Task: estimate the PBEsol result for randomly distributed substitutional Re on Al sites in scandium trialuminide [Pm-3m, cubic] (4% of Al sites, equivalent to 2.9 per 100 total lattice sites).
Answer: shortest distance from Re to the nearest Re 2.80 Å, shortest distance from Re to the nearest Sc 2.82 Å, shortest distance from Re to the nearest Al 2.72 Å, shortest distance from Sc to the nearest Sc 4.01 Å, shortest distance from Sc to the nearest Al 2.79 Å and shortest distance from Al to the nearest Al 2.68 Å